{"compound": "Al2In2N3P", "space_group": "P3m1, no. 156", "system": "(11-20)-oriented surface, d_slab = 6.8 Å", "method": "HSE06", "calculated bandgap [eV]": 1.5}
{"compound": "BeCd3S2Te2", "space_group": "R3m, no. 160", "system": "(11-20)-oriented surface, d_slab = 10.5 Å", "method": "HSE12", "calculated bandgap [eV]": 2.4}
{"compound": "ordered Ga0.8Al0.2P0.2Sb0.8", "space_group": "Imm2, no. 44", "system": "(100)-oriented surface, d_slab = 4.2 Å", "method": "r2SCAN", "calculated bandgap [eV]": 0.8}
{"compound": "ordered Mn2IrRh2PtAl0.5Ga1.5", "space_group": "Fmm2, no. 42", "method": "WC", "calculated bandgap [eV]": 0.0}